First-principles data

Formula; Space group; Case; Theory; Mean atomic volume [Å3/atom]
AlAs2BGaInN2; No. 1; -; PET-MAD-S 1.6 (machine-learned potential); 15.5
Ag3S3SeV; No. 160; -; HSE06 hybrid DFT; 28.4
quaternary Heusler CoMnNiSn; -; -; HSE06 hybrid DFT; 14.1
Br4Cl2LuRb3; No. 2; -; GGA-PBEsol; 36.7
AgCl6IrK2; No. 164; -0.5% uniaxial strain along [1-100]; GGA-PBEsol; 26.9
Al3Gd2LaTe6; No. 1; -; GGA-PBEsol; 26.6
B2Cr3V; No. 42; -; PET-OMat-S (machine-learned potential); 9.7
Zn2SeTe; P3m1; -; Stillinger-Weber (force field); 25.6